Crystal; Space group; Case; Theory; Remark; Result; lab value
tetragonal InSc₃YN₅; I4mm, No. 107; -; DFT-PBE; doubtful: it includes the strain energy of another functional's geometry; heat of formation -1.41 eV per atom; -
orthorhombic VMnP₂(010) surface; Pmn2₁, No. 31; 10.6 Å film; DFT-PBEsol; doubtful; "mean NN distance 2.298 Å; slab thickness d between the centres of the outermost atoms 9.532 Å; minimum interatomic distance 2.280 Å"; -
orthorhombic WNbSi₄(010) surface; Cmmm, No. 65; 8.0 Å film; r²SCAN+rVV10; -; WF 4.44 eV; -
InGa3N2As2; Pm; -; DFT-PBE; doubtful: it includes the strain energy of another functional's geometry; E_mix (ref. In₂NAs and Ga₂NAs, both Pmc21) 39.16 meV per atom; -
hexagonal FeCo; P-6m2, No. 187; -; PET-OMat-S (machine-learned potential); not the ground state; heat of formation 0.07 eV per atom; -
chalcopyrite copper gallium telluride; I-42d, No. 122; -; DFT-PBE; -; "unit cell dimension a 6.095 Å; c 12.17 Å"; a = 5.99 Å (298 K)
rhombohedral SnPbBr₂I₂; R3m, No. 160; neutral Br antisite on the I site (Br_I) (next to 3 Sn), 24-atom cell, from the pure elements; PBE+D3(BJ); -; defect formation energy -0.19 eV; -
tetragonal Ru₆NbTi₅; I4/mmm, No. 139; -; TPSS; doubtful: it includes the strain energy of another functional's geometry; heat of formation -0.69 eV per atom; -
FeB4; Pnnm; (010) surface, 5.3 Å film; DFT-PBE; doubtful; density of states within about 0.2 eV of the Fermi energy 0.472 states/eV per atom; -
SnSiO4; Cmmm; neutral O vacancy (4-fold site), 24-atom cell; DFT-HSE06; doubtful: a label or description may not fit the structure that was computed; "calculated maximum bandgap in the neighbourhood of the Fermi energy 3.478 eV; calculated energy gap between occupied and unoccupied states 3.478 eV"; -
rhombohedral PbSi₉(11-20) surface; R3m, No. 160; 5.9 Å film; DFT-PBE; -; IP 4.13 eV; -
hexagonal titanium aluminide; P-6m2, No. 187; neutral Ti monovacancy (V_Ti), 36-atom cell, Al-rich; DFT-PBEsol; -; defect formation energy 1.86 eV; -
trigonal cesium hexafluorozirconate(10-10) surface; P-3m1, No. 164; 21.4 Å film; DFT (LDA); -; calculated E_gap 6.89 eV; -
orthorhombic FeTeSe; Pmn2₁, No. 31; neutral Fe monovacancy (V_Fe), 24-atom cell, from the pure elements; MACE-MPA-0+D3(BJ) (machine-learned potential); -; defect formation energy 1.18 eV; -
monoclinic MoFeSi₂; P2₁, No. 4; -; DFT-PBEsol; -; "density of states within about 0.2 eV of the Fermi energy 0.778 states/eV per atom; spin polarization around the Fermi energy 3.92 %; maximum site-projected spin moment 0.263 μB"; -
trigonal HfSiC₂(11-20) surface; P3m1, No. 156; 5.0 Å film; DFT-r2SCAN; -; E_surf 1.85 J/m2; -